Computed values

With GGA-PBE, we obtain for B₄Al₄N₅P₃ (No. 6) a mean distance from the B site to its first shell of neighbours of 1.668 Å.